Simulation summary

According to r2SCAN+rVV10, AgAl2Ni (11-20) (#166) (5.6 Å slab) (remark: doubtful: it includes the strain energy of another functional's geometry) has a surface energy of 1.57 J/m2.

At the GGA-PBEsol level, a sheet of NbSTe (R3m) (2 layers) (remark: doubtful: the k-mesh, or the interpolation on it, may be too coarse) shows a density of states within about 0.2 eV of the Fermi level of 1.079 states/eV per atom.